[r2SCAN+rVV10] HfO₂(110) (Fm3̄m)/BiVO₄(010) (C2/c) junction: ideal work of separation (W_sep) = 1.14 J m⁻², shortest interfacial contact distance = 2.13 Å, interface dipole barrier = -0.532 eV
[r2SCAN+rVV10] R-3 ZnSnF6(01-12) on R-3m Ba3P2O8(0001): ideal work of separation (W_sep) = 0.214 J m⁻², shortest interfacial contact distance = 2.80 Å, interface dipole barrier = 1.12 eV
[r2SCAN+rVV10] ZrO₂(111) (Fm3̄m)/Na₂Se(111) (Fm3̄m) junction: ideal work of separation (W_sep) = 0.309 J m⁻², shortest interfacial contact distance = 2.45 Å, interface dipole barrier = 0.347 eV
[r2SCAN+rVV10] K₂Se(111) (Fm3̄m)/BaTe₃(101) (P4̄2₁m) junction: ideal work of separation (W_sep) = 0.363 J m⁻², shortest interfacial contact distance = 2.74 Å, interface dipole barrier = -1.96 eV
[r2SCAN+rVV10] HgCdTe₂(100) (P4̄m2) [zincblende (110)]/ThO₂(110) (Fm3̄m) junction: ideal work of separation (W_sep) = 0.421 J m⁻², shortest interfacial contact distance = 2.15 Å, interface dipole barrier = 1.25 eV
[r2SCAN+rVV10] Ti₂O₃(011̄2) (R3̄c)/CuAl₂(110) (I4/mcm) junction: ideal work of separation (W_sep) = 1.50 J m⁻², shortest interfacial contact distance = 1.85 Å, interfacial contact potential = -1.48 eV
[r2SCAN+rVV10] RuB₂(110) (Pmmn)/ZnGeAs₂(110) (I4̄2d) junction (remark: this method failed a lab check: work of separation): ideal work of separation (W_sep) = 2.02 J m⁻²
[r2SCAN+rVV10] Ta₃AlC₂(0001) (P6₃/mmc)/TiB₂(0001) (P6/mmm) junction: ideal work of separation (W_sep) = 8.45 J m⁻², shortest interfacial contact distance = 2.43 Å, interfacial contact potential = -1.14 eV
[r2SCAN+rVV10] I-42m Zr3GeO8(001) on I41/a HfGeO4(001): ideal work of separation (W_sep) = 2.91 J m⁻², shortest interfacial contact distance = 2.17 Å, interface dipole barrier = 0.222 eV
[r2SCAN+rVV10] RhTe(101̄0) (P6₃/mmc)/Ru(0001) (P6₃/mmc) junction: ideal work of separation (W_sep) = 2.49 J m⁻², shortest interfacial contact distance = 2.53 Å, interfacial contact potential = -0.348 eV
[r2SCAN+rVV10] NiGe(101) (Pnma)/Zn₃P₂(101) (P4₂/nmc) junction (remark: this method failed a lab check: work of separation): ideal work of separation (W_sep) = 1.53 J m⁻²
[r2SCAN+rVV10] W(110) (Im3̄m)/RbO(011) (Immm) junction (remark: this method failed a lab check: work of separation): ideal work of separation (W_sep) = 0.521 J m⁻²
[r2SCAN+rVV10] R-3m YOF(0001) on P63mc ZnO(0001)A: ideal work of separation (W_sep) = 1.20 J m⁻², shortest interfacial contact distance = 1.89 Å, interface dipole barrier = 0.104 eV
[r2SCAN+rVV10] Sn(110) (I4₁/amd)/Y₂SiO₅(201̄) (C2/c) junction, coincidence cell 3 (remark: this method failed a lab check: work of separation): ideal work of separation (W_sep) = 0.683 J m⁻²
[r2SCAN+rVV10] HoHg(111) (Pm3̄m)/Cu(111) (Fm3̄m) junction, coincidence cell 4: ideal work of separation (W_sep) = 2.41 J m⁻², shortest interfacial contact distance = 2.55 Å, interfacial contact potential = -1.08 eV
[r2SCAN+rVV10] Ag₃PS₄(010) (Pmn2₁)/BaSnF₆(112̄0) (R3̄) junction: ideal work of separation (W_sep) = 0.231 J m⁻², shortest interfacial contact distance = 2.68 Å, interface dipole barrier = -0.121 eV